Simulation summary

At the r2SCAN level, Hf on Ti's site in Ti2N (P42/mnm) shows a Hf magnetic moment of 0 μ_B, a relaxation volume ΔV_rel of 4.9 Å³ and a minimum Hf-N distance of 2.14 angstrom.